Simulation summary

[rev-vdW-DF2] an adlayer of CH3C on Al-terminated Ni2Al3(10-11), 1.21 nm² cell (remark: not checked against measurements; the surface itself rearranges; a forced packing, past saturation): ΔEf per adsorbate at 9.9 nm^-2 vs. CH4(g) and H2(g), mean = 2.33 eV